First-principles data

Within DFT-HSE06, MgNi2Si2 [I4/mmm] (remark: doubtful: it includes the strain energy of another functional's geometry) is found to have a ΔEf of -0.40 eV/atom.
RuNiGe2 [P4/mmm] was studied in MACE-MPA-0 (machine-learned potential), where its ΔEf equals -0.12 eV/atom.
Within rSCAN, MgBePb2As4 [I-4] is found to have a ΔEf of -0.18 eV/atom.
cubic AlNiSb [F4̄3m, no. 216] was studied in SCAN, where its ΔEf equals -0.42 eV/atom.